| formula | symmetry | system | method | volume [Å³ per atom] |
|---|---|---|---|---|
| tetragonal MnAl intermetallic | P4/mmm | uniaxial strain ε = -1.5% along [110] | DFT (PBEsol) | 12.7 |